r2SCAN+rVV10 gives amorphous Ge38Si27Te35 (remark: a learned potential made the glass; this method failed its lab check; its conductivities tend to be low) a Allen-Feldman thermal conductivity at 300 K of 0.175 W/(m K) and a thermal diffusivity at 300 K of 0.130 mm²/s.
r2SCAN+rVV10 gives amorphous 64SiO$_2$·36GeO$_2$ (remark: a learned potential made the glass; this method failed its lab check; its conductivities tend to be low) a Allen-Feldman thermal conductivity at 300 K of 0.733 W/(m K) and a thermal diffusivity at 300 K of 0.428 mm²/s.
r2SCAN+rVV10 gives amorphous 74SiO$_2$·26SrO (remark: a learned potential made the glass; this method failed its lab check; its conductivities tend to be low) a Allen-Feldman thermal conductivity at 300 K of 0.684 W/(m K) and a thermal diffusivity at 300 K of 0.376 mm²/s.
r2SCAN+rVV10 gives amorphous Si$_{0.7}$Sr$_{0.3}$O$_{0.42}$N$_{0.853}$ (remark: a learned potential made the glass; this method failed its lab check; its conductivities tend to be low) a Allen-Feldman thermal conductivity at 300 K of 0.745 W/(m K) and a thermal diffusivity at 300 K of 0.394 mm²/s.
r2SCAN+rVV10 predicts that amorphous Ge29As12Te59 (remark: a learned potential made the glass; this method failed its lab check; its conductivities tend to be low) has a Allen-Feldman thermal conductivity at 300 K of 0.134 W/(m K) and a thermal diffusivity at 300 K of 0.110 mm²/s.
r2SCAN+rVV10 predicts that amorphous Ge$_9$Si$_{29}$As$_{27}$Se$_{35}$ (remark: a learned potential made the glass; this method failed its lab check; its conductivities tend to be low) has a Allen-Feldman thermal conductivity at 300 K of 0.184 W/(m K) and a thermal diffusivity at 300 K of 0.134 mm²/s.
r2SCAN+rVV10 gives amorphous 27.6La$_2$O$_3$·50.7HfO$_2$·21.6Al$_2$O$_3$ (remark: a learned potential made the glass; this method failed its lab check; its conductivities tend to be low) a Allen-Feldman thermal conductivity at 300 K of 0.743 W/(m K) and a thermal diffusivity at 300 K of 0.330 mm²/s.
r2SCAN+rVV10 predicts that amorphous Si67H20C13 at 2.402 g/cm³ (remark: a learned potential made the glass; the alloy has partly unmixed; this method failed its lab check; its conductivities tend to be low) has a Allen-Feldman thermal conductivity at 300 K of 0.648 W/(m K) and a thermal diffusivity at 300 K of 0.342 mm²/s.
r2SCAN+rVV10 predicts that amorphous Ge$_{17}$Sb$_{39}$Te$_{44}$ (remark: a learned potential made the glass; this method failed its lab check; its conductivities tend to be low) has a Allen-Feldman thermal conductivity at 300 K of 0.154 W/(m K) and a thermal diffusivity at 300 K of 0.126 mm²/s.
r2SCAN+rVV10 gives amorphous Ge5Te80Se15 (remark: a learned potential made the glass; this method failed its lab check; its conductivities tend to be low) a Allen-Feldman thermal conductivity at 300 K of 0.137 W/(m K) and a thermal diffusivity at 300 K of 0.120 mm²/s.
r2SCAN+rVV10 gives amorphous Si$_{57}$N$_{17}$H$_{26}$ (at.%, 2.243 g/cc) (remark: a learned potential made the glass; this method failed its lab check; its conductivities tend to be low) a Allen-Feldman thermal conductivity at 300 K of 0.634 W/(m K) and a thermal diffusivity at 300 K of 0.350 mm²/s.
r2SCAN+rVV10 predicts that amorphous La58Si42 oxide (remark: a learned potential made the glass; this method failed its lab check; its conductivities tend to be low) has a Allen-Feldman thermal conductivity at 300 K of 0.625 W/(m K) and a thermal diffusivity at 300 K of 0.305 mm²/s.
r2SCAN+rVV10 predicts that amorphous 59.9ZrO$_2$·13La$_2$O$_3$·13.6HfO$_2$·13.6TiO$_2$ (remark: a learned potential made the glass; this method failed its lab check; its conductivities tend to be low) has a Allen-Feldman thermal conductivity at 300 K of 0.893 W/(m K) and a thermal diffusivity at 300 K of 0.371 mm²/s.
r2SCAN+rVV10 predicts that amorphous 58.7Al$_2$O$_3$·41.3SrO (remark: a learned potential made the glass; this method failed its lab check; its conductivities tend to be low) has a Allen-Feldman thermal conductivity at 300 K of 0.957 W/(m K) and a thermal diffusivity at 300 K of 0.442 mm²/s.
r2SCAN+rVV10 predicts that amorphous Hf$_{0.58}$Y$_{0.33}$Si$_{0.09}$O$_{1.289}$N$_{0.364}$ (remark: a learned potential made the glass; this method failed its lab check; its conductivities tend to be low) has a Allen-Feldman thermal conductivity at 300 K of 0.802 W/(m K) and a thermal diffusivity at 300 K of 0.335 mm²/s.
r2SCAN+rVV10 predicts that amorphous In$_{15}$Ge$_{23}$Te$_{62}$ (remark: a learned potential made the glass; this method failed its lab check; its conductivities tend to be low) has a Allen-Feldman thermal conductivity at 300 K of 0.140 W/(m K) and a thermal diffusivity at 300 K of 0.117 mm²/s.
r2SCAN+rVV10 gives amorphous Ga$_{17}$Te$_{77}$Se$_6$ (remark: a learned potential made the glass; this method failed its lab check; its conductivities tend to be low) a Allen-Feldman thermal conductivity at 300 K of 0.131 W/(m K) and a thermal diffusivity at 300 K of 0.113 mm²/s.
r2SCAN+rVV10 gives amorphous Sn$_{13}$Ge$_{48}$Te$_{23}$Se$_{16}$ (remark: a learned potential made the glass; this method failed its lab check; its conductivities tend to be low) a Allen-Feldman thermal conductivity at 300 K of 0.196 W/(m K) and a thermal diffusivity at 300 K of 0.139 mm²/s.
r2SCAN+rVV10 predicts that amorphous Ge$_{21}$As$_{26}$Te$_{43}$Se$_{10}$ (remark: a learned potential made the glass; this method failed its lab check; its conductivities tend to be low) has a Allen-Feldman thermal conductivity at 300 K of 0.136 W/(m K) and a thermal diffusivity at 300 K of 0.107 mm²/s.
r2SCAN+rVV10 predicts that amorphous 90.5Ta$_2$O$_5$·9.5HfO$_2$ (remark: a learned potential made the glass; this method failed its lab check; its conductivities tend to be low) has a Allen-Feldman thermal conductivity at 300 K of 0.674 W/(m K) and a thermal diffusivity at 300 K of 0.303 mm²/s.
r2SCAN+rVV10 predicts that amorphous 59.5ZnO·32.4SiO$_2$·8.1Ga$_2$O$_3$ (remark: a learned potential made the glass; this method failed its lab check; its conductivities tend to be low) has a Allen-Feldman thermal conductivity at 300 K of 0.679 W/(m K) and a thermal diffusivity at 300 K of 0.287 mm²/s.
r2SCAN+rVV10 gives amorphous 47.2Al$_2$O$_3$·42.5ZnO·10.2P$_2$O$_5$ (remark: a learned potential made the glass; this method failed its lab check; its conductivities tend to be low) a Allen-Feldman thermal conductivity at 300 K of 0.949 W/(m K) and a thermal diffusivity at 300 K of 0.412 mm²/s.
r2SCAN+rVV10 gives amorphous Si49C40H11 at 2.428 g/cm³ (remark: a learned potential made the glass; this method failed its lab check; its conductivities tend to be low) a Allen-Feldman thermal conductivity at 300 K of 1.02 W/(m K) and a thermal diffusivity at 300 K of 0.533 mm²/s.
r2SCAN+rVV10 gives amorphous Si$_{0.87}$Al$_{0.13}$O$_{0.337}$N$_{1.066}$ (remark: a learned potential made the glass; this method failed its lab check; its conductivities tend to be low) a Allen-Feldman thermal conductivity at 300 K of 1.35 W/(m K) and a thermal diffusivity at 300 K of 0.656 mm²/s.
r2SCAN+rVV10 predicts that amorphous C$_{51}$H$_{49}$ (at.%, 1.513 g/cc) (remark: a learned potential made the glass; this method failed its lab check; its conductivities tend to be low) has a Allen-Feldman thermal conductivity at 300 K of 0.694 W/(m K) and a thermal diffusivity at 300 K of 0.398 mm²/s.
r2SCAN+rVV10 predicts that amorphous Si$_{12}$Se$_{88}$ (remark: a learned potential made the glass; this method failed its lab check; its conductivities tend to be low) has a Allen-Feldman thermal conductivity at 300 K of 0.129 W/(m K) and a thermal diffusivity at 300 K of 0.104 mm²/s.
r2SCAN+rVV10 gives amorphous 64.4ZnO·14.9Ga$_2$O$_3$·20.7SnO$_2$ (remark: a learned potential made the glass; this method failed its lab check; its conductivities tend to be low) a Allen-Feldman thermal conductivity at 300 K of 0.836 W/(m K) and a thermal diffusivity at 300 K of 0.309 mm²/s.
r2SCAN+rVV10 predicts that amorphous 64HfO$_2$·22SiO$_2$·14ZrO$_2$ (remark: a learned potential made the glass; this method failed its lab check; its conductivities tend to be low) has a Allen-Feldman thermal conductivity at 300 K of 0.755 W/(m K) and a thermal diffusivity at 300 K of 0.317 mm²/s.
r2SCAN+rVV10 gives amorphous 35.6ZrO$_2$·32.2TiO$_2$·14.9Al$_2$O$_3$·17.2HfO$_2$ (remark: a learned potential made the glass; this method failed its lab check; its conductivities tend to be low) a Allen-Feldman thermal conductivity at 300 K of 1.03 W/(m K) and a thermal diffusivity at 300 K of 0.404 mm²/s.
r2SCAN+rVV10 predicts that amorphous 70.1SiO$_2$·14.9Al$_2$O$_3$·11.7La$_2$O$_3$·3.2B$_2$O$_3$ (remark: a learned potential made the glass; this method failed its lab check; its conductivities tend to be low) has a Allen-Feldman thermal conductivity at 300 K of 0.749 W/(m K) and a thermal diffusivity at 300 K of 0.396 mm²/s.
r2SCAN+rVV10 gives amorphous Si$_{31}$C$_{51}$H$_{18}$ (at.%, 2.512 g/cc) (remark: a learned potential made the glass; this method failed its lab check; its conductivities tend to be low) a Allen-Feldman thermal conductivity at 300 K of 1.08 W/(m K) and a thermal diffusivity at 300 K of 0.542 mm²/s.
r2SCAN+rVV10 gives amorphous Ta74Te26 oxide (remark: a learned potential made the glass; this method failed its lab check; its conductivities tend to be low) a Allen-Feldman thermal conductivity at 300 K of 0.596 W/(m K) and a thermal diffusivity at 300 K of 0.281 mm²/s.